First-principles data

compound & space group & functional & theoretical band gap [eV] \\
\hline
MoCoP & Pnma & HSE06 hybrid DFT & 0.00 \\